Calculations on Bi on the Si site (Bi_Si) in La2InSi2 (space group P4/mbm) (1 in 12) with r2SCAN+SOC (remark: doubtful: it includes the strain energy of another functional's geometry) yield a substitution energy of 0.37 eV.
With TM, we obtain for FePd2Al4 (space group R-3m) a density of states N(E) averaged over approximately E_F ± 0.4 eV of 0.453 states/eV per atom.
Calculations on a neutral H interstitial in Ga4Al4P7As (space group P1) (32-atom cell) with LDA (remark: doubtful) yield a total spin magnetic moment of the cell of 0.000 μB and a maximum atom-resolved spin moment of 0.000 μB.
Calculations on half-Heusler HfRhAs with LDA (remark: doubtful: it includes the strain energy of another functional's geometry) yield an E_form of -0.97 eV per atom.